First-principles data

Crystal & System & Method & Remark & Result \\
\hline
a-InGaZnO4 functionalized with OH at 6.9 groups/nm² & surface Ga atom (bonded to H and 3 O; 1.0 Å below the adsorbate-free surface's top heavy atom) beside reacted SiH(NMe2)3 (split into C6H18N3Si (on O) and H (on Ga)), adsorption density 0.86 nm⁻² & r²SCAN on r²SCAN+rVV10 geometries & one small patch, and a learned potential made the glass; the surface is metastable, as it has a lower form; other products may be lower & ground-state Bader charge of Ga 1.64 e; final-state Bader charge of Ga, including the core-hole charge 2.02 e \\
hexagonal gallium nitride & substitutional Zr impurity at the Ga site, charge +1, atom: Ga with 4 N at 1.93 to 1.97 Å, 3.3 Å from the defect & DFT (r2SCAN) & - & ground-state Bader charge of Ga 1.61 e; shift in the QTAIM atomic charge of Ga from its value in the defect-free crystal 0.00 e \\
zinc-blende gallium arsenide & complex of an As-site vacancy and a substitutional Si impurity at the As site, charge +2, atom: Ga with 1 Si at 2.33 Å and 2 As at 2.41 Å, 2.3 Å from the defect & DFT (r2SCAN) & - & ground-state Bader charge of Ga 0.38 e; shift in the QTAIM atomic charge of Ga from its value in the defect-free crystal -0.29 e \\
monoclinic gallium oxide & complex of an O interstitial and a substitutional Si impurity at the Ga site, charge state -1, at the Ga site coordinated by 4 O at 1.84–1.87 Å & DFT (r2SCAN) & - & atoms-in-molecules (AIM) charge of one gallium atom 3.8 Å from the defect's center 1.91 e; atoms-in-molecules (AIM) charge of one oxygen atom 4.1 Å from the defect's center -1.30 e; atoms-in-molecules (AIM) charge of one oxygen atom 4.7 Å from the defect's center -1.30 e; atoms-in-molecules (AIM) charge of one gallium atom 4.7 Å from the defect's center 2.00 e \\